Simulation summary

Compound, Space group, Case, Method, Remark, Result
SrMg2Bi2, I4/mmm, -2% biaxial strain in the (001) plane, PBEsol, -, "energy relative to the unstrained cell 5.019 meV/atom; mean in-plane stress, positive in tension -1.458 GPa"
SrAg2Te2, No. 164, -, r²SCANh, -, calculated band gap 1.88 eV
Li2TlPO4, I-42m, -, SevenNet-l3i5+D3(BJ) (machine-learned potential), -, volume 12.7 Å³ per atom
KInCl2, R-3m, -, HSE06, -, formation energy -1.27 eV per atom
CaRhSi3, No. 107, -, BEEF-vdW, -, volume 17.4 Å³ per atom
Mg3ZnGe4O12, No. 5, -, PBEsol, -, calculated band gap 2.34 eV
ZrPdCu4, F-43m, -, PBEsol, -, lowest optical phonon at the zone centre (negative if imaginary) 110.3 cm⁻¹
Y3H3I2ClBr3, No. 8, on the lattice of Ac3H3I2ClBr3, r²SCAN+D3(BJ), without LO-TO splitting, highest zone-center phonon 1097 cm⁻¹
Pt8Pd, I4/mmm, -, PBEsol, -, elastic constant C33 345.9 GPa; elastic constant C44 79.35 GPa; Poisson's ratio (Hill average) 0.391; longitudinal speed of sound in a polycrystal 4.233 km/s; transverse speed of sound in a polycrystal 1.793 km/s; elastic Debye temperature 244.9 K
Sn3Ge2Si3, P3m1, -, PET-OMat-S (machine-learned potential), -, lowest optical phonon at the zone centre (negative if imaginary) 11.12 cm⁻¹
ZrVNb2N4, No. 25, -, HSE06, -, calculated band gap 0.00 eV
BaMg2Sb2, No. 164, -, HSE06, doubtful: it includes the strain energy of another functional's geometry, formation energy -0.92 eV per atom
VNiGa2, No. 123, -, PBEsol, -, lowest optical phonon at the zone centre (negative if imaginary) 142.3 cm⁻¹; resistivity from phonons at 300 K (in the basal plane) 32.51 μΩ cm; resistivity from phonons at 300 K (along c) 35.52 μΩ cm; electron-phonon coupling constant λ 0.723; electrons' mean free path at 300 K 5.384 nm
HfZrCu, I4mm, -, PBEsol, -, lowest optical phonon at the zone centre (negative if imaginary) 134.4 cm⁻¹; resistivity from phonons at 300 K (in the basal plane) 24.66 μΩ cm; resistivity from phonons at 300 K (along c) 31.98 μΩ cm; electron-phonon coupling constant λ 0.350; electrons' mean free path at 300 K 6.927 nm
AgAsN2, No. 122, -, optB88-vdW, -, formation energy 0.55 eV per atom
LaAuGa, No. 44, -, PBEsol, -, volume 22.3 Å³ per atom
KNaTe, No. 189, -, SevenNet-l3i5 (machine-learned potential), -, shear modulus (Hill average) 10.09 GPa; Young's modulus (Hill average) 25.76 GPa; elastic constant C11 32.81 GPa; elastic constant C12 11.99 GPa; elastic constant C13 13.54 GPa; elastic constant C33 29.26 GPa
AgInAl3, No. 107, -, PBEsol, -, calculated band gap 0.00 eV
MgCdSSe, P3m1, "+3% biaxial strain in the (0001) plane, other dimensions held", PET-MAD-S 1.6+D3(BJ) (machine-learned potential), -, "energy relative to the unstrained cell 17.02 meV/atom; mean in-plane stress, positive in tension 3.377 GPa"
Mg3CdSe4, No. 166, -, PET-OMAD-S (machine-learned potential), -, mean lattice thermal conductivity at 300 K 2.006 W/(m K); lattice thermal conductivity across the c axis at 300 K 2.025 W/(m K); lattice thermal conductivity along the c axis at 300 K 1.971 W/(m K); mean lattice thermal conductivity at 300 K with a single isotope of each element 2.025 W/(m K)
V2Pt, No. 69, -, HSE06, -, density of states within about 0.2 eV of the Fermi level 0.815 states/eV per atom; mean Fermi velocity 4.233 10⁵ m/s
Zr4SeS, No. 187, -, PET-MAD-S 1.6 (machine-learned potential), -, formation energy -1.13 eV per atom
GeSiS4, I-4, -, HSE06, -, electron effective mass 1.06 electron masses
Zn2LaPtGa, No. 107, -, PET-MAD-S 1.6 (machine-learned potential), -, formation energy -0.74 eV per atom
La2Se2S, R-3m, -, r²SCAN+D3(BJ), -, volume 31.7 Å³ per atom
NbMoTe4, No. 187, -, r2SCAN, -, density of states within about 0.2 eV of the Fermi level 0.523 states/eV per atom
Y3CoAl3Si2, No. 189, -, SevenNet-0 (machine-learned potential), -, formation energy -0.69 eV per atom
PtAl, No. 129, -, optB86b-vdW, -, "density of states within about 0.2 eV of the Fermi level 0.268 states/eV per atom; mean Fermi velocity 10.16 10⁵ m/s; Drude plasma energy (mean over directions) 7.366 eV; Drude plasma energy (in the basal plane) 7.428 eV; Drude plasma energy (along c) 7.239 eV; resistivity times mean free path, ρλ (mean over directions) 9.818 10⁻¹⁶ Ω m²"
Pt2Co5NiGe4, No. 42, -, MACE-MPA-0 (machine-learned potential), -, volume 13.2 Å³ per atom
Zr2Zn3In, No. 25, -, HSE12s, -, volume 18.6 Å³ per atom
Ta6PtAg, No. 200, -, PBEsol, without LO-TO splitting, highest zone-center phonon 241 cm⁻¹
CsInS2, R-3m, -, WC, -, calculated band gap 1.90 eV